Computed values

formula; system; functional; remark; average tail tilt angle from the surface normal [deg]
uncovered (110) surface of SnO₂ with the rutile structure; ordered monolayer of the thiol C10H5F17S (R-SH → RS* + H*, R = 1H,1H,2H,2H-perfluorodecyl, H* on a surface anion), coverage 1.86 molecules nm⁻², 2 per surface cell; rev-vdW-DF2; "this kind of calculation missed its lab check; sensitive to the slab's thickness; such tilts were far too large"; 63